Simulation summary

α-cristobalite SiO2(101) terminated by 4.9 non-geminal single silanol groups per nm², reaction O-Hf(C5H5)(NMe2)2* + NH3 → O-Hf(NH2)(NMe2)2* + CpH (co-reactant's ligand exchange; following O-H* + HfCp(NMe2)3 → O-Hf(C5H5)(NMe2)2* + HNMe2; the grafted Hf is bonded to one O of the surface), slab model with a 1.63 nm² lateral cell by RPBE//r2SCAN+rVV10 (remark: r2SCAN+rVV10 missed its lab check on barriers; a barrierless path may exist; a higher saddle may lie on the way) -> energy barrier measured from the adsorbed state 1.41 eV, ETS − E(separated reactants) 1.08 eV, reverse reaction barrier relative to the adsorbed product state 0.57 eV, overall activation energy, largest rise from any state to a later one, with desorption included 1.41 eV
gallium mononitride, N vacancy, most stable geometry for each charge state by r2SCAN meta-GGA (remark: one charge would lose its carrier to a band; not checked against measurements) -> trap level Et − Ev (+/3+) -0.20 eV, shift per unit pressure of the (+3/+1) defect level measured from the valence band edge, ET − EV -42 meV/GPa, rate of change with pressure of EC − ET for the (+3/+1) level 77 meV/GPa
SnO2 (P42/mnm) with a substitutional tungsten concentration of 1.1×10²¹ cm⁻³ (4.17% of the tin positions), periodic neutral impurities, r2SCAN lattice of the undoped host, spin-orbit coupling neglected by r2SCAN meta-GGA (remark: not checked against measurements; the band is ill-defined, so it's taken as rigid; dopant states pin the Fermi level, so the carrier count is an estimate) -> Fermi level position above the CBM 1.115 eV
a-InGaZnO4, Zn atom (neighbours O at 1.99, 2.01 and 2.01 Å; nearest metal Zn at 2.65 Å; 1.86 Å from the defect) with the most spin in its sphere at an O vacancy (charge +1; the missing O was bonded to 1 Ga and 3 Zn; nearest metals Zn at 1.8 Å, Zn at 1.9 Å, Zn at 2.6 Å, Ga at 3.0 Å and In at 3.4 Å) by HSE06 on r2SCAN geometries (remark: a learned potential made the glass; this form is never the stable one in HSE06) -> atomic s spin population ρs in the PAW sphere 0.085 electrons, p-orbital spin population in the atom's PAW sphere 0.062 electrons, local d spin magnetization in the PAW sphere -0.003 electrons
gallium monoarsenide, substitutional Gd on the Ga site, electrically neutral by HSE06 hybrid DFT (remark: from a small supercell, whose images affect the defect strongly) -> radial distance R of the 4 nearest As atoms from Gd 2.72 angstrom, Gd–As stretching force constant for the 4 nearest As neighbors 7.7 eV/Å²
gas-phase ion-pair formation e⁻ + Ga(EtCp)Me2 → Ga(EtCp)Me⁺ + CH3⁻ + e⁻ by PBE0-D3(BJ)//ωB97X-D3(BJ) (remark: not checked against measurements) -> thermodynamic threshold energy at 0 K 8.32 eV
*CoI → *Co + *I on the mixed Co/Si-terminated CoSi(100) surface by RPBE//rev-vdW-DF2 -> activation energy from the adsorbed reactant 0.78 eV
a single Rh adatom on Ta(100) by r2SCAN+rVV10 (remark: this method missed its lab check on barriers) -> Ea (exchange mechanism, adatom with surface atom) 2.209 eV
CH3C(O)NCH2 adsorbed on the Ni(111) surface by RPBE//rev-vdW-DF2 (remark: the same calculation in rev-vdW-DF2 missed its lab check on binding energies) -> harmonic free energy of adsorption at 10 Pa and 200 °C 0.61 eV, harmonic free energy of adsorption at 10 Pa and 300 °C 0.91 eV, harmonic free energy of adsorption at 10 Pa and 400 °C 1.20 eV
removal of one chlorine atom from an isolated ZrH2Cl molecule to leave ZrH2 by ωB97M-V//ωB97X-D3(BJ) (remark: not checked against measurements; a structure keeps a stray imaginary mode) -> bond cleavage energy at 0 K 5.35 eV
amorphous indium gallium zinc oxide with an atomic ratio of In:Ga:Zn = 4:2:3, O atom (bonded to 2 In and 1 Ga; 2.63 Å from the defect) at an O vacancy (charge 0; the missing O was bonded to 1 In, 1 Ga and 1 Zn; nearest metals Ga at 1.5 Å, In at 1.7 Å, Zn at 2.3 Å, In at 3.2 Å and Zn at 3.4 Å) by HSE06 on r2SCAN geometries (remark: such values missed their lab check; a learned potential made the glass) -> oxygen-17 quadrupolar coupling C_Q 5.01 MHz
metal-to-metal interface of fcc Cu(111) with an interfacial Cl dose of 7.5 × 10¹⁴ at/cm², layers listed bottom to top, parallel close-packed rows, the two electrodes aligned by DFT (PBEsol) (remark: the same calculation in r2SCAN missed its lab check; an idealized interface) -> W_sep (weakest cleavage plane) 0.26 J/m^2